- TiSi2TaC4 [P3m1, No. 156]: PBEsol DOS near EF (about ±0.4 eV) 0.252 states/eV per atom
- Zr8N5 [P-4m2], Sn substituting for Zr (site 1 of 4), 12.5% Sn: WC DOS near EF (about ±0.4 eV) 0.468 states/eV per atom